Computed values

Formula	Case	Theory	Remark	Result
CCO(ads) → C2(ads) + O(ads) on Mo(110) at an O precoverage of 10.7 nm⁻²	1.12 nm² cell	rev-vdW-DF2	not checked against measurements; the layer rearranges into a higher form than its reference, and a lower one may exist; the layer has a lower arrangement that the search missed	ΔE_r (each adsorbed species calculated separately) 0.01 eV
Ru(0001) with 1.0 Br per nm² on its terrace	etch step *Ru + *Br → RuBr(g) (the Ru is an adatom, and takes Br from the terrace), 1.01 nm² cell	r²SCAN+rVV10	not checked against measurements; a structure isn't fully relaxed	energy change of the surface reaction up to the adsorbed products, without desorption 0.38 eV
amorphous SiO2 surface with an OH density of 4.1 nm⁻²	reaction Mo(CO)6 → Mo(CO)5* + CO at a full inhibitor layer of butyltrihydroxysilane (bound by Si(nBu)(OH)3 + H* → SiC4H11O2* + H2O; 2.8 per nm²), less one molecule per cell,, 1.45 nm² cell	ωB97M-V//r²SCAN+rVV10	not checked against measurements; one patch of a glass that a learned potential made; the separated products may be too high; the slab has a lower form	ΔE, separated reactants → separated products 0.30 eV
clean Cu(111)	reaction MoO2Br2 → MoO2Br* + Br*, 0.88 nm² cell	r²SCAN+rVV10	not checked against measurements	ΔE_rxn (separated reactants → adsorbed products) -2.15 eV
CCHCHCHCCHCHC* dissociation into CHCHCHC* and CCHCHC* on Rh(111)	-	optB88-vdW//rev-vdW-DF2	not checked against measurements	ΔE_r (each adsorbed species calculated separately) 0.35 eV
Si52N56H16 supercell representing Si-rich amorphous SiN:H with 13 at% H	reaction Si-Si + H2O → Si-OH + H-Si of one molecule with one Si-Si bond, at one 2.26 Å bond picked for a low transition state, with the attacked Si bonded to 3 N and 1 Si, and the leaving Si to 3 N and 1 Si at angles of 96°, 109° and 122° to the bond	rev-vdW-DF2 on r²SCAN+rVV10 geometries	the same calculation in r2SCAN+rVV10 missed its lab check on reaction energies; the glass is a bond-switching model	energy change on reaction, starting from the free gas and the gas-free glass (negative when favoured) -1.09 eV
Ti(CH3)Cl3* dissociation to Ti(CH2)Cl3* + H* on the TiN(100) surface exposing both N and Ti	-	rev-vdW-DF2	this method puts whole depositions too far uphill	ΔE_r (each adsorbed species calculated separately) 1.05 eV
clean buckled-dimer Si(100)-p(2×2)	reaction HfCp(NMe2)3 → Hf(C5H5)(NMe2)2* + NMe2* (dissociative adsorption), 1.18 nm² cell	r²SCAN+rVV10	not checked against measurements	overall reaction energy, from the separated reactants to the product -2.82 eV; best-site reaction energy, separated reactants to product (best of the sites found) -3.84 eV
reaction Rh(acac)* + H* → Rh* + Hacac* on Al/Rh-terminated RhAl(110)	Hacac: acetylacetone (enol), acac: acetylacetonate	optB88-vdW//rev-vdW-DF2	this method puts whole depositions too far uphill	ΔE_r (each adsorbed species calculated separately) 0.89 eV